Computed values

Compound	Space group	System	Method	Remark	Result
wurtzite ZnO	P63mc	Na on Zn's site next to S on O's site	HSE	Na_Zn–S_O(+5) can rearrange into a lower defect; the host may rearrange around Na_Zn–S_O(+5); Na_Zn–S_O(+5) may not be converged	net spin moment at charge +5 0 μB
cobalt rhodium tantalum selenide Co2RhTa4Se12	C2/m, no. 12	-	r²SCAN+rVV10	-	exfoliation energy 22.5 meV/Å²; energy of exfoliation 72 meV atom⁻¹; N(E_F) of the monolayer 0.14 per eV per atom; monolayer work function 5.41 eV; monolayer thickness between outermost atomic centers 5.22 angstrom